First-principles data

formula & symmetry & case & functional & remark & highest Γ-point phonon frequency [cm⁻¹] \\
\hline
CaYPt4Zn2 & P-6m2, no. 187 & - & PET-OMat-S (machine-learned potential) & without LO-TO splitting & 204 \\
Hg6ZnS2Se5 & R3m, no. 160 & +1.12% [0001]/[1-100] shear strain & DFT-PBEsol & without LO-TO splitting & 259 \\
MoS3 & Imma & -1% biaxial strain in the (001) plane & DFT-PBEsol & without LO-TO splitting & 468 \\
W2MoGeC4 & P3m1, no. 156 & (11-20) plane strained biaxially by +0.5% & DFT (r2SCAN) & without LO-TO splitting & 717 \\
δ-titanium nitride & - & (111) plane strained biaxially by +1% & DFT (r2SCAN) & without LO-TO splitting & 512 \\
Ba2MnZn2As2O2 & I4/mmm, no. 139 & +1% (001) biaxial strain, out-of-plane dimension fixed & DFT-PBEsol & without LO-TO splitting & 360 \\
Nb2Pt & I4/mcm, no. 140 & +1.6% (001) biaxial strain, out-of-plane dimension fixed & hybrid DFT (HSE06) & without LO-TO splitting & 268 \\
bismuthinite (bismuth sulfide) & - & +2.4% [010]/[100] shear strain & r2SCAN+D3(BJ) & without LO-TO splitting & 307 \\
Ni3Sn4 & C2/m, no. 12 & - & DFT (LDA) & without LO-TO splitting & 248 \\
Mn2AlGe & I4mm, no. 107 & ε_[110] = +2%, uniaxial & hybrid DFT (HSE06) & without LO-TO splitting & 470 \\
Sc2AgGa3 & P3m1, no. 156 & - & DFT-PBEsol & without LO-TO splitting & 241 \\
tetragonal molybdenum digermanide & - & - & SevenNet-0 (machine-learned potential) & without LO-TO splitting & 212 \\